{"formula": "zinc-blende germanium carbide", "sg": "No. 216", "xc": "MACE-MPA-0 (machine-learned potential)", "highest zone-centre vibration of the computed cell [cm⁻¹]": 666.4, "energy of mixing from C and Ge in the Fd-3m structure [meV/atom]": 361.8}